{"formula": "aqueous conversion of [NiCl4(H2O)2]⁻ (octahedral, doublet) to [NiCl4(H2O)]⁻ (square pyramidal, doublet)", "case": "any H2O consumed or released counted as liquid water", "xc": "PBE0-D3(BJ)/SMD//B3LYP-D4 with no outer waters", "remark": "not checked against measurements", "standard ΔG at 25 °C [kJ/mol]": -5.3}